Simulation summary

| compound | system | method | remark | number of free holes per dopant |
|---|---|---|---|---|
| diamond (Fd-3m) with B on 0.781% of the C sites (1.4×10²¹ cm⁻³) | periodic array of neutral dopants, at the undoped r2SCAN lattice, no spin-orbit coupling | DFT-r2SCAN | not checked against measurements | 1 |